First-principles data

crystal  case  functional  remark  (+2/+1) charge transition level above the VBM of amorphous InGaZnO4 [eV]
N_O near the a-Al2O3/a-InGaZnO4 interface  distance from interface 2 into the amorphous InGaZnO4: 2.7 Å  hybrid DFT (HSE06)  one site in one model; a metastable level; the glass itself may hold the carrier; includes a wider rearrangement of the stack; this method missed its lab check  2.10